Simulation summary

At the r²SCAN+rVV10 on rescaled r²SCAN geometries level, fluorine trapped by the zirconium vacancy in zirconium carbide (Fm-3m) (remark: not checked against measurements; the lone vacancy reconstructs, with host C displaced off the lattice sites) shows a base-10 logarithm of the number of vacancies per host atom needed to bind half of the fluorine atoms at 100 °C of -62.3, a base-10 logarithm of the number of vacancies per host atom needed to bind half of the fluorine atoms at 400 °C of -34.2 and a base-10 logarithm of the number of vacancies per host atom needed to bind half of the fluorine atoms at 800 °C of -21.2.
According to PBEsol on rescaled r²SCAN geometries, fluorine trapped by the nitrogen vacancy in diniobium nitride (P-31m) (energetically most favorable N site) (remark: not checked against measurements) has a base-10 logarithm of the number of vacancies per host atom needed to bind half of the fluorine atoms at 100 °C of -15.5, a base-10 logarithm of the number of vacancies per host atom needed to bind half of the fluorine atoms at 400 °C of -8.9 and a base-10 logarithm of the number of vacancies per host atom needed to bind half of the fluorine atoms at 800 °C of -5.8.